Calculated properties

At the r2SCAN+rVV10 level, a neutral chlorine vacancy in NaSr2NiCl3 [P4/mmm] (Cl-rich limit) shows a defect formation energy of 4.44 eV. According to r²SCAN, MnSc5Nb6O24 [P-1] has a net spin moment of 0.00 μ_B/atom. At the r2SCAN+rVV10 level, KSc2Zr2C3F2 [R-3m] shows a net spin moment of 0.00 μ_B/atom. According to r2SCAN+rVV10, ScSbSe3 [C2/c] has a net spin moment of 0.00 μ_B/atom. According to r²SCAN, TiVRe10N6 [R3m] has a cell volume per atom of 11.2 Å³/atom. According to r2SCAN+rVV10, the (010) face of Be3Se2S [Cmc2_1] has a specific surface energy of 0.69 J/m². At the HSE level, Hf2Zr4SiBr12 [P-1] shows a computed band gap Eg of 0.40 eV. According to the study of a defect (r2SCAN, against HSE06's band edges), a sodium dopant on a mercury site in Hg2SnSiP4 [I-4] has a defect formation energy E_f (EF at midgap, most favorable chemical potentials) of 0.97 eV. At the r2SCAN+rVV10 level, Sc2CrZrGe4Se12 [C2] shows a shear modulus of 20 GPa and an E of 49 GPa. At the r2SCAN+U+rVV10 level, Li2MoO4 [Pnma] shows a net spin moment of 0.00 μ_B/atom. At the r2SCAN+U level, Y2V2Si3O12 [I4_1/acd] shows a shear modulus of 85 GPa and an E of 217 GPa. According to r²SCAN, Mg2Nb2C [P-3m1] has a cell volume per atom of 17.2 Å³/atom. According to GGA-PBEsol, TaZnGa2 [Cmmm] has a bulk modulus B of 141 GPa. According to an estimate of Ce³⁺'s light (r2SCAN+U ΔSCF and a learned potential's force constants, scaled to measurement), Cs2KYH4F2 [I4/mmm] has an estimated photon energy of 5d → 4f emission from trivalent cerium of 1.84 eV. According to r²SCAN, HfAs2O7 [P21/c] has a net spin moment of 0.00 μ_B/atom. According to r2SCAN+rVV10, Sc3MoN4 [P2/c] has a net spin moment of 0.00 μ_B/atom. According to r²SCAN, the (313) face of Pd6PtAu2Cd9 [Cmmm] has a specific surface energy of 0.98 J/m². According to r²SCAN, rhombohedral PbZrO3 [R3c] has an E_form of -2.71 eV atom⁻¹. At the HSE level, BeGeN2 [Pmc21] shows an E_form of -0.69 eV atom⁻¹. At the r²SCAN level, CaTe2O7 [Imma] shows a net spin moment of 0.00 μ_B/atom. At the HSE level, Ca4Bi4WO13 [P4/m] shows a computed minimum direct energy gap of 3.03 eV. At the r²SCAN level, SnGe7 [P-43m] shows a shear modulus of 48 GPa and an E of 115 GPa. According to r²SCAN, Sr3ZrGe2O9 [P-3m1] has a calculated density of 5.94 g/cm³, a signed distance to the hull of all other phases (positive above) of 34 meV atom⁻¹ and an E_coh per atom of 5.80 eV atom⁻¹. At the r2SCAN+rVV10 level, Cs2CaMgCl6 [Fm-3m] shows a computed band gap Eg of 6.22 eV. At the r2SCAN+rVV10 level, AcO [F-43m] shows an E_form of -2.84 eV atom⁻¹. According to r²SCAN, Y5Ni10Cu2 [Imm2] (spin-unpolarized) has a calculated density of 7.24 g/cm³, an E_coh per atom of 4.71 eV atom⁻¹ and a N(EF) of 0.488 per eV per atom. According to r²SCAN, PaFe2Ga [Fm-3m] has an E_form of 0.00 eV atom⁻¹. At the r²SCAN level, the (101) face of HfNi14Al [P4/mmm] (remark: on the HfNi7 side of (101), N next to Hf, H to Ni) shows an EFS(NH3 dissociation, adjacent fragments, r²SCAN) of -1.59 eV. At the r²SCAN level, Li4Ba6Mg2NF17 [P4/mmm] shows an E_form of -3.60 eV atom⁻¹. At the r²SCAN level, GeAs [R3m] shows a calculated density of 5.28 g/cm³, a signed distance to the hull of all other phases (positive above) of 99 meV atom⁻¹, an E_coh per atom of 3.34 eV atom⁻¹ and a N(EF) of 0.20 per eV per atom. Experimentally, GeAs (tetragonal high-pressure phase (distorted NaCl), quenched, I4mm) has a density of 6.1 g/cm³ (X-ray density). At the r²SCAN level, KNaC2 [Pnma] shows a computed band gap Eg of 4.44 eV. According to HSE, Sc2GeO5 [C2/c] has an E_form of -3.02 eV atom⁻¹.